CHOH(ads) → COH(ads) + H(ads) on Si-terminated tetragonal WSi2(112) / rev-vdW-DF2 (remark: not checked against measurements; the surface itself rearranges) / ΔrE for separately adsorbed species 0.01 eV
*MoCl2 → *MoCl + *Cl on Mo(110) predosed with chlorine to 7.1 atoms nm⁻², 1.12 nm² cell / RPBE//rev-vdW-DF2 (remark: this method puts whole depositions too far uphill; the layer rearranges into a higher form than its reference, and a lower one may exist) / ΔrE for separately adsorbed species 0.01 eV
the reaction CH3NCH2* → CH3NCH* + H* on N-terminated ε-TaN(10-11) / optB88-vdW//rev-vdW-DF2 (remark: not checked against measurements) / ΔrE for separately adsorbed species -0.72 eV
the reaction CCHCHCO* + O* → CCCHCO* + OH* on W(110) / r2SCAN+rVV10//rev-vdW-DF2 (remark: not checked against measurements) / ΔrE for separately adsorbed species 1.36 eV
H loss from CHNH2* to give CNH2* and H* on Si-terminated C49-TiSi2(021) (a axis shortest, b axis longest) / RPBE//rev-vdW-DF2 (remark: not checked against measurements) / ΔrE for separately adsorbed species 0.16 eV
CH3N(CH2)CH2CH(CH3)O(a) → CH3N(CH)CH2CH(CH3)O(a) + H(a) on the Ni(111) facet / RPBE//rev-vdW-DF2 (remark: not checked against measurements) / ΔrE for separately adsorbed species -0.17 eV
the reaction CCCHCC* → CHCC* + C2* on Al/Ni-terminated NiAl(110) / RPBE//rev-vdW-DF2 (remark: not checked against measurements) / ΔrE for separately adsorbed species 0.55 eV
otherwise H-covered Si(001)-2×1, reaction SiH2CH3* + H* → SiH2* + CH4(g) (elimination from an adsorbed fragment; the group's CH3 leaves with the other site's H) at the two atoms of one dimer (Si-SiH2CH3 and Si-H), 2.36 nm² cell / r2SCAN+rVV10 (remark: not checked against measurements; the path's product lies well above the lowest) / ΔE to the non-interacting products (reaction energy) 2.34 eV / reaction energy with products still adsorbed 2.25 eV / desorption energy E_des (gaseous product) 0.09 eV
amorphous Si3N4 surface with 4.3 NH2 nm⁻² and 4.3 NH nm⁻², reaction N-H* + HfCl4 → N-HfCl3* + HCl at a full inhibitor layer of butyltrihydroxysilane (bound by Si(nBu)(OH)3 + NH2* → SiC4H11O3* + NH3; 3.4 per nm²), 1.16 nm² cell / ωB97M-V//r2SCAN+rVV10 (remark: not checked against measurements; its edge-sharing tetrahedra may be unusually reactive; one patch of a glass that a learned potential made; the slab has a lower form) / reaction energy with the products still adsorbed, referenced to the separated reactants 0.63 eV
loss of H from cyclo[CH2CH2CHCHCH](a) to yield CpH(a) + H(a) on Al3Ti (Al-terminated (110) surface) / r2SCAN+rVV10//rev-vdW-DF2 (remark: not checked against measurements) / ΔrE for separately adsorbed species 0.41 eV
reaction SiOCH(CH2N(CH3)2)(CH3)* → dmap* + Si* on Ni-terminated δ-Ni2Si(100) (axes b < a < c), dmap: 1-dimethylamino-2-propoxide / r2SCAN+rVV10//rev-vdW-DF2 (remark: not checked against measurements; the surface itself rearranges) / ΔrE for separately adsorbed species 0.38 eV
CH3N(CH)CH2(a) → CH3NCH(a) + CH2(a), IrAl(110), Al/Ir termination / r2SCAN+rVV10//rev-vdW-DF2 (remark: not checked against measurements) / ΔrE for separately adsorbed species 0.29 eV
amorphous SiO2 with 4.1 OH per nm², reaction OH* + Si(OH)(OtBu)3 → C12H27O4Si* + H2O (Si(OH)(OtBu)3 = tris(tert-butoxy)(hydroxy)silane), 1.45 nm² cell / HSE06-D3(BJ)//r2SCAN+rVV10 (remark: not checked against measurements; one patch of a glass that a learned potential made; the slab has a lower form) / reaction energy with the products still adsorbed, referenced to the separated reactants -1.63 eV / reaction energy from the separated reactants to the separated products -0.97 eV / energy of the separated products relative to the separated reactants, with surface annealing -1.05 eV / desorption energy E_des of the gas-phase product 0.66 eV
AlHCl2(a) → AlHCl(a) + Cl(a) on the Co(0001) facet / RPBE//rev-vdW-DF2 (remark: this method puts whole depositions too far uphill; a bond is so stretched that an adsorbate may be little more than its pieces) / ΔrE for separately adsorbed species -0.11 eV
the reaction Ir(acac)3* → Ir(CH3C(O)CC(CH3)O)(acac)2* + H* on Ir(111) precovered with 23.6 B per nm², 1.61 nm² cell, acac: acetylacetonate / RPBE//rev-vdW-DF2 (remark: this method puts whole depositions too far uphill; the surface itself rearranges; the layer rearranges into a higher form than its reference, and a lower one may exist; the search may have missed a lower arrangement of the layer) / ΔrE for separately adsorbed species -1.34 eV
reaction acac* → CH3C(O)CHC(CH2)O* + H* on Ni/Si-terminated NiSi(010) (axes b < a < c), acac: acetylacetonate / RPBE//rev-vdW-DF2 (remark: not checked against measurements) / ΔrE for separately adsorbed species 0.07 eV